First-principles data

Compound	Theory	Remark	E_seg relative to the most stable bulk Rh site (negative = bound) [eV]
grain boundary diffusion of Co along the Σ5 (210)[001] symmetric tilt grain boundary in fcc Rh	r2SCAN	this method missed its lab check	-0.25